According to DFT (r2SCAN), tetragonal Sc3CuAg2 (P4/mmm, No. 123) has a ħω_p of 4.89 eV, a √⟨v_F²⟩ of 5.08 ×10⁵ m/s, a bulk resistivity × electron mean free path of 10.9 ×10⁻¹⁶ Ω m², an ωp,min of 4.83 eV, a plasma frequency along the direction where it is highest of 4.92 eV and a figure of merit ρλ along the optimal transport axis of 10.6 ×10⁻¹⁶ Ω m².
At the DFT (r2SCAN) level, monoclinic rhenium dinitride (P21/c, No. 14) shows a ħω_p of 0.62 eV, a √⟨v_F²⟩ of 1.99 ×10⁵ m/s, a bulk resistivity × electron mean free path of 263 ×10⁻¹⁶ Ω m², an ωp,min of 0.56 eV, a plasma frequency along the direction where it is highest of 0.67 eV and a figure of merit ρλ along the optimal transport axis of 236 ×10⁻¹⁶ Ω m².
At the DFT (r2SCAN) level, Sc8Mg (Fmmm) shows a ħω_p of 1.69 eV, a √⟨v_F²⟩ of 1.96 ×10⁵ m/s, a bulk resistivity × electron mean free path of 35.8 ×10⁻¹⁶ Ω m², an ωp,min of 1.39 eV, a plasma frequency along the direction where it is highest of 1.99 eV and a figure of merit ρλ along the optimal transport axis of 26.8 ×10⁻¹⁶ Ω m².
According to DFT (r2SCAN), orthorhombic Y3RhPt2ZnIn2 (Amm2, No. 38) has a ħω_p of 3.75 eV, a √⟨v_F²⟩ of 4.10 ×10⁵ m/s, a bulk resistivity × electron mean free path of 15.6 ×10⁻¹⁶ Ω m², an ωp,min of 3.17 eV, a plasma frequency along the direction where it is highest of 4.51 eV and a figure of merit ρλ along the optimal transport axis of 10.7 ×10⁻¹⁶ Ω m².
According to DFT (r2SCAN), Pt5Zn (C2/m) has a ħω_p of 5.82 eV, a √⟨v_F²⟩ of 4.59 ×10⁵ m/s, a bulk resistivity × electron mean free path of 7.82 ×10⁻¹⁶ Ω m², an ωp,min of 4.25 eV, a plasma frequency along the direction where it is highest of 7.07 eV and a figure of merit ρλ along the optimal transport axis of 5.42 ×10⁻¹⁶ Ω m².
According to DFT (r2SCAN), orthorhombic LaYPd4Ga2 (Pmc21, No. 26) has a ħω_p of 2.71 eV, a √⟨v_F²⟩ of 3.67 ×10⁵ m/s, a bulk resistivity × electron mean free path of 26.2 ×10⁻¹⁶ Ω m², an ωp,min of 2.26 eV, a plasma frequency along the direction where it is highest of 3.26 eV and a figure of merit ρλ along the optimal transport axis of 18.6 ×10⁻¹⁶ Ω m².
According to DFT (r2SCAN), tetragonal Sc4Cu3Al (P4/mmm, No. 123) has a ħω_p of 4.02 eV, a √⟨v_F²⟩ of 4.36 ×10⁵ m/s, a bulk resistivity × electron mean free path of 13.9 ×10⁻¹⁶ Ω m², an ωp,min of 3.59 eV, a plasma frequency along the direction where it is highest of 4.22 eV and a figure of merit ρλ along the optimal transport axis of 13.0 ×10⁻¹⁶ Ω m².
At the DFT (r2SCAN) level, tetragonal Mg5Pd2AuIn2 (P4/mbm, No. 127) shows a ħω_p of 5.93 eV, a √⟨v_F²⟩ of 9.01 ×10⁵ m/s, a bulk resistivity × electron mean free path of 13.6 ×10⁻¹⁶ Ω m², an ωp,min of 5.90 eV, a plasma frequency along the direction where it is highest of 5.99 eV and a figure of merit ρλ along the optimal transport axis of 12.8 ×10⁻¹⁶ Ω m².
According to DFT (r2SCAN), orthorhombic BaSrPd3P3 (Immm, No. 71) has a ħω_p of 3.06 eV, a √⟨v_F²⟩ of 4.98 ×10⁵ m/s, a bulk resistivity × electron mean free path of 28.1 ×10⁻¹⁶ Ω m², an ωp,min of 1.78 eV, a plasma frequency along the direction where it is highest of 3.77 eV and a figure of merit ρλ along the optimal transport axis of 19.9 ×10⁻¹⁶ Ω m².
According to DFT (r2SCAN), tetragonal VCrCo2 (P4/mmm, No. 123) has a ħω_p of 4.20 eV, a √⟨v_F²⟩ of 3.51 ×10⁵ m/s, a bulk resistivity × electron mean free path of 10.4 ×10⁻¹⁶ Ω m², an ωp,min of 4.12 eV, a plasma frequency along the direction where it is highest of 4.36 eV and a figure of merit ρλ along the optimal transport axis of 9.83 ×10⁻¹⁶ Ω m².
At the DFT (r2SCAN) level, tetragonal La2InAl2 (P4/mbm, No. 127) shows a ħω_p of 2.73 eV, a √⟨v_F²⟩ of 2.84 ×10⁵ m/s, a bulk resistivity × electron mean free path of 21.4 ×10⁻¹⁶ Ω m², an ωp,min of 2.56 eV, a plasma frequency along the direction where it is highest of 2.80 eV and a figure of merit ρλ along the optimal transport axis of 20.6 ×10⁻¹⁶ Ω m².
According to DFT (r2SCAN), CaY2Co (C2/m) has a ħω_p of 1.66 eV, a √⟨v_F²⟩ of 2.03 ×10⁵ m/s, a bulk resistivity × electron mean free path of 40.0 ×10⁻¹⁶ Ω m², an ωp,min of 1.25 eV, a plasma frequency along the direction where it is highest of 1.99 eV and a figure of merit ρλ along the optimal transport axis of 31.4 ×10⁻¹⁶ Ω m².
According to DFT (r2SCAN), rhombohedral Ti2InC (R3m, No. 160) has a ħω_p of 3.49 eV, a √⟨v_F²⟩ of 4.96 ×10⁵ m/s, a bulk resistivity × electron mean free path of 20.7 ×10⁻¹⁶ Ω m², an ωp,min of 1.45 eV, a plasma frequency along the direction where it is highest of 4.15 eV and a figure of merit ρλ along the optimal transport axis of 14.7 ×10⁻¹⁶ Ω m².
At the r2SCAN+rVV10 level, monoclinic Cs3Ga2S4 (C2/c, No. 15) shows a ħω_p of 1.86 eV, a √⟨v_F²⟩ of 4.88 ×10⁵ m/s, a bulk resistivity × electron mean free path of 71.9 ×10⁻¹⁶ Ω m², an ωp,min of 0.31 eV, a plasma frequency along the direction where it is highest of 3.17 eV and a figure of merit ρλ along the optimal transport axis of 24.8 ×10⁻¹⁶ Ω m².
According to DFT (r2SCAN), Sr2InGeS5 (Cmc21) has a ħω_p of 2.39 eV, a √⟨v_F²⟩ of 9.35 ×10⁵ m/s, a bulk resistivity × electron mean free path of 85.7 ×10⁻¹⁶ Ω m², an ωp,min of 0.44 eV, a plasma frequency along the direction where it is highest of 4.08 eV and a figure of merit ρλ along the optimal transport axis of 31.1 ×10⁻¹⁶ Ω m².
According to DFT (r2SCAN), Ca2CoRh2Ir2B4 (Fmmm) has a ħω_p of 3.27 eV, a √⟨v_F²⟩ of 3.58 ×10⁵ m/s, a bulk resistivity × electron mean free path of 18.6 ×10⁻¹⁶ Ω m², an ωp,min of 2.36 eV, a plasma frequency along the direction where it is highest of 4.00 eV and a figure of merit ρλ along the optimal transport axis of 13.7 ×10⁻¹⁶ Ω m².
At the DFT (r2SCAN) level, hexagonal Ca2Au6Sn3 (P-62m, No. 189) shows a ħω_p of 3.72 eV, a √⟨v_F²⟩ of 5.75 ×10⁵ m/s, a bulk resistivity × electron mean free path of 23.5 ×10⁻¹⁶ Ω m², an ωp,min of 2.94 eV, a plasma frequency along the direction where it is highest of 4.93 eV and a figure of merit ρλ along the optimal transport axis of 14.0 ×10⁻¹⁶ Ω m².
According to r2SCAN+rVV10, Fr2U3S6 (C2/m) has a ħω_p of 1.20 eV, a √⟨v_F²⟩ of 2.35 ×10⁵ m/s, a bulk resistivity × electron mean free path of 81.9 ×10⁻¹⁶ Ω m², an ωp,min of 0.04 eV, a plasma frequency along the direction where it is highest of 1.48 eV and a figure of merit ρλ along the optimal transport axis of 54.3 ×10⁻¹⁶ Ω m².
According to DFT (r2SCAN), MoNi6Zn (P4/mmm) has a ħω_p of 2.12 eV, a √⟨v_F²⟩ of 2.98 ×10⁵ m/s, a bulk resistivity × electron mean free path of 38.5 ×10⁻¹⁶ Ω m², an ωp,min of 2.02 eV, a plasma frequency along the direction where it is highest of 2.17 eV and a figure of merit ρλ along the optimal transport axis of 37.7 ×10⁻¹⁶ Ω m².
At the DFT (r2SCAN) level, monoclinic Mg4Zn7 (C2/m, No. 12) shows a ħω_p of 3.22 eV, a √⟨v_F²⟩ of 5.51 ×10⁵ m/s, a bulk resistivity × electron mean free path of 28.5 ×10⁻¹⁶ Ω m², an ωp,min of 2.97 eV, a plasma frequency along the direction where it is highest of 3.55 eV and a figure of merit ρλ along the optimal transport axis of 23.9 ×10⁻¹⁶ Ω m².
According to DFT (r2SCAN), rhombohedral Ca2Fe2Ni15 (R-3m, No. 166) has a ħω_p of 3.45 eV, a √⟨v_F²⟩ of 2.65 ×10⁵ m/s, a bulk resistivity × electron mean free path of 15.5 ×10⁻¹⁶ Ω m², an ωp,min of 3.41 eV, a plasma frequency along the direction where it is highest of 3.52 eV and a figure of merit ρλ along the optimal transport axis of 14.1 ×10⁻¹⁶ Ω m².
According to DFT (r2SCAN), Zr4CO (P2/m) has a ħω_p of 2.98 eV, a √⟨v_F²⟩ of 2.86 ×10⁵ m/s, a bulk resistivity × electron mean free path of 17.5 ×10⁻¹⁶ Ω m², an ωp,min of 2.49 eV, a plasma frequency along the direction where it is highest of 3.23 eV and a figure of merit ρλ along the optimal transport axis of 15.1 ×10⁻¹⁶ Ω m².
According to r2SCAN+rVV10, YBi2 (Pnma) has a ħω_p of 3.08 eV, a √⟨v_F²⟩ of 4.47 ×10⁵ m/s, a bulk resistivity × electron mean free path of 24.5 ×10⁻¹⁶ Ω m², an ωp,min of 2.31 eV, a plasma frequency along the direction where it is highest of 3.60 eV and a figure of merit ρλ along the optimal transport axis of 19.9 ×10⁻¹⁶ Ω m².
According to DFT (r2SCAN), La3Cu7Si4 (C2/m) has a ħω_p of 2.66 eV, a √⟨v_F²⟩ of 3.62 ×10⁵ m/s, a bulk resistivity × electron mean free path of 27.3 ×10⁻¹⁶ Ω m², an ωp,min of 1.94 eV, a plasma frequency along the direction where it is highest of 3.48 eV and a figure of merit ρλ along the optimal transport axis of 17.1 ×10⁻¹⁶ Ω m².